ordered Hf₀.₅Zr₀.₅N (P-1, #2), Sc_Zr center, substitution level 1/8 | r²SCAN | average DOS within approximately ±0.4 eV of the Fermi level 0.291 states/eV per atom